Calculated properties

β-Si$_3$N$_4$(0001), surface coverage 6.0 NH$_2$ nm⁻² and 6.0 NH nm⁻², reaction N-Hf(C5H5)(NMe2)2* + N2H4 → N-Hf(C5H5)(NMe2)(NHNH2)* + HNMe2 (co-reactant's ligand exchange; following N-H* + HfCp(NMe2)3 → N-Hf(C5H5)(NMe2)2* + HNMe2; the grafted Hf is bonded to one NH of the surface), surface supercell of 1.50 nm² / r²SCAN+rVV10 (remark: this method missed its lab check on barriers) / E$_a$ from the adsorbed state 0.93 eV / apparent activation energy (TS relative to the separated reactants) 0.39 eV / reverse barrier from the adsorbed products 0.48 eV / energetic span of the reaction path, desorption included (largest rise from any state to a later one) 0.93 eV
otherwise H-covered Si(001)-2×1 with rebonded SB steps, reaction Si2H5* + H* → SiH2* + SiH4(g) (elimination from an adsorbed fragment; the group's SiH3 leaves with the other site's H) at two neighbouring rebonded atoms at a step's foot (Si-Si2H5 and Si-H), 4.73 nm² cell / RPBE//r²SCAN+rVV10 (remark: not checked against measurements) / E$_{act}$ 2.61 eV / reverse barrier from the adsorbed products 1.64 eV
otherwise H-passivated Si(110) surface, reaction CH3* + H* → CH4(g) (recombinative desorption) at two top atoms that surface each other across a trough (Si-CH3 and Ge-H), simulation cell of area 1.25 nm² / HSE06-D3(BJ)//r²SCAN+rVV10 with a ωB97M-V cluster correction (remark: r2SCAN+rVV10 missed its lab check on barriers) / activation barrier (from the start of the path) 3.07 eV
bare amorphous HfO2, reaction Hf(NMe2)4 → Hf(NMe2)3* + NMe2* (dissociative adsorption), 1.19 nm² cell / HSE06-D3(BJ)//r²SCAN+rVV10 (remark: r2SCAN+rVV10 missed its lab check on barriers; a higher saddle may lie on the way; one patch of a glass that a learned potential made; the saddle covers only a later part of the step; the saddle may be that of another motion) / activation barrier (from the start of the path) 0.92 eV / ΔE‡ relative to separated reactants -3.16 eV / reverse activation energy 0.17 eV
a-SiO$_2$ with 4.1 OH/nm², etch step (*O)SiF3 + H2O(g) → *OH + SiF3(OH)(g) (H2O breaking the last Si-O back bond; once the site has reacted with 2 HF), initial first coordination shell of one Si: F at 1.57, 1.57, 1.57 Å and O at 1.59 Å, in-plane cell area 1.45 nm² / ωB97M-V//r²SCAN+rVV10 (remark: r2SCAN+rVV10 missed its lab check on barriers; one patch of a glass that a learned potential made; one site of one small amorphous model; the surface is metastable, as it has a lower form) / E$_a$ from the adsorbed state 1.55 eV / energy of the transition state relative to the isolated reactants 0.76 eV / reverse barrier from the adsorbed products 1.08 eV
fluorinated β-Ga2O3(010), with 11.6 F per nm², ligand transfer F* + SiHCl(CH3)2 → Cl* + SiHF(CH3)2, which hands Cl to a top Ga atom (originally bonded to 3 F and 2 O), 1.37 nm² cell / ωB97M-V//r²SCAN+rVV10 (remark: r2SCAN+rVV10 missed its lab check on barriers; the surface is metastable, as it has a lower form) / E$_a$ from the adsorbed state 0.53 eV / energy of the transition state relative to the isolated reactants -0.54 eV / reverse barrier from the adsorbed products 0.09 eV
bare (100) face of TiN, reaction CH3S* → CH3* + S* at a full inhibitor layer of methanethiol (bound by MeSH → CH3S* + ½ H2; 6.2 per nm²), supercell area of 1.78 nm² / r²SCAN+rVV10 (remark: this method missed its lab check on layers' densities and losses) / ΔE‡ 1.83 eV
a-Al$_2$O$_3$ (7.2 OH/nm²), reaction [C4H12NSi]* + Mo(PhEt)2 → [C4H12NSi]Mo(PhEt)* + PhEt (Mo(PhEt)2 = bis(ethylbenzene)molybdenum) at a full inhibitor layer of bis(dimethylamino)dimethylsilane (bound by SiMe2(NMe2)2 + H* → SiC4H12N* + C2H7N; 1.8 per nm²), supercell area of 1.11 nm² / r²SCAN+rVV10 (remark: not checked against measurements; crowded by its periodic images; from a constrained structure, not a true saddle; one patch of a glass that a learned potential made; the slab has a lower form) / activation barrier relative to the adsorbed state 2.13 eV
AlN(0001) fully covered by NH$_2$ and NH$_3$ in a 3:1 ratio, one per top Al site, reaction N-H* + HfCp2Cl2 → N-Hf(C5H5)2Cl* + HCl (HfCp2Cl2 = dichlorobis(cyclopentadienyl)hafnium), supercell area of 1.00 nm² / optB88-vdW//r²SCAN+rVV10 (remark: r2SCAN+rVV10 missed its lab check on barriers; a higher saddle may lie on the way; the polar slab has an unscreened field) / activation barrier relative to the adsorbed state 1.80 eV / apparent barrier (transition state vs. separated reactants) 0.92 eV
otherwise H-covered 4H-SiC(000-1) with bilayer steps, reaction PH3(g) → PH2* + H* (dissociative adsorption; PH2 goes to the Si atom and H to the C atom) at an atom of a step's edge and the lower terrace's nearest (bare Si and bare C), 2.62 nm² cell / RPBE//r²SCAN+rVV10 (remark: r2SCAN+rVV10 missed its lab check on barriers) / E$_a$ from the adsorbed state 0.18 eV / apparent activation energy (TS relative to the separated reactants) -0.49 eV / reverse activation energy 2.45 eV
O-Ru(CO)$_3$(tmm·H)* on amorphous Ta$_2$O$_5$ (4.7 OH nm⁻²) formed by chemisorption of Ru(tmm)(CO)$_3$ at a surface O-H site, reaction Ru(CO)3(tmm·H)* + H2 → RuH(CO)3* + tmm·H2, supercell area of 1.27 nm² / optB88-vdW//r²SCAN+rVV10 (remark: not checked against measurements; one patch of a glass that a learned potential made; the slab has a lower form) / activation barrier relative to the adsorbed state 1.44 eV / apparent barrier (transition state vs. separated reactants) 1.15 eV / reaction energy from the separated reactants to the adsorbed products -0.84 eV / ΔE$_{rxn}$ (separated reactants → separated products) 0.46 eV / byproduct desorption energy, E$_{des}$ 1.30 eV
bare Pd(111) surface, etch step HF(g) → F (on 3 Pd) + H (on 3 Pd) (HF breaking its H-F bond), cell area 1.05 nm² / RPBE//r²SCAN+rVV10 (remark: not checked against measurements; its electronic state is in doubt) / E$_a$ from the adsorbed state 1.03 eV / energy of the transition state relative to the isolated reactants 1.06 eV / reverse activation energy 0.52 eV / overall activation energy, taken as the largest climb from any state to a later one 1.06 eV
hydrogen-terminated In$_{0.25}$Ga$_{0.75}$N(0001) surface, reaction Mg(C5H5)2(g) + H* → MgC5H5* + C5H6(g) (exchange with a surface group; the molecule's C atom bonds to the surface group's H atom, and the rest of the molecule stays on the surface) at a surface Ga atom, θ_H = 0.75 ML, cell area 1.11 nm² / RPBE//r²SCAN+rVV10 (remark: not checked against measurements; one random arrangement of the alloy) / activation energy from an intermediate 1.19 eV / apparent activation energy (TS relative to the separated reactants) 1.71 eV / reverse activation barrier with an intermediate as starting state 0.13 eV / energetic span of the reaction path, desorption included (largest rise from any state to a later one) 1.71 eV
(2×2) oxygen-covered Ru(0001) surface (¼ ML in threefold hcp sites), reaction BuSH → SBu* + H* (by S-H scission, with the H going to the surface's O; BuSH = butanethiol), supercell area of 1.01 nm² / RPBE//r²SCAN+rVV10 (remark: r2SCAN+rVV10 missed its lab check on barriers) / activation barrier relative to the adsorbed state 0.58 eV / apparent barrier (transition state vs. separated reactants) 0.23 eV
Ge(001)-(2×1) with all other surface sites capped by H, reaction Br* + H* → HBr(g) (recombinative desorption) at the two atoms of one dimer (Ge-Br and Ge-H), surface supercell of 2.56 nm² / r²SCAN+rVV10 (remark: this method missed its lab check on barriers; the saddle may be that of another motion) / E$_{act}$ 1.98 eV / reverse barrier from the adsorbed products 0.02 eV / energetic span of the reaction path, desorption included (largest rise from any state to a later one) 2.30 eV
bare Mo(110) surface, reaction AlMe3 → AlMe2* + Me* (AlMe3 = trimethylaluminium), supercell area of 1.12 nm² / RPBE//r²SCAN+rVV10 (remark: r2SCAN+rVV10 missed its lab check on barriers; a lower path may exist; a lower, reacted state exists) / activation barrier relative to the adsorbed state -0.07 eV